We ran r2SCAN meta-GGA on GaN (hexagonal, P63mc) with 6.25% Sb occupancy on the N site (2.7×10²¹ cm⁻³) (periodic neutral impurities, r2SCAN lattice of the undoped host, spin-orbit coupling neglected) (remark: not checked against measurements; the valence band edge is ill-defined) and found that its theoretical average energy of the Sb p in-gap band measured from the valence-band maximum is 0.37 eV, its theoretical bottom of the Sb p in-gap level, above E_VBM is -0.61 eV, its theoretical top of the Sb p impurity level in the band gap, relative to the valence band maximum is 0.85 eV, its occupation of the Sb p level between the VBM and CBM is 100 % and its percentage of the Sb p defect level within the gap projected onto Sb is 37 %.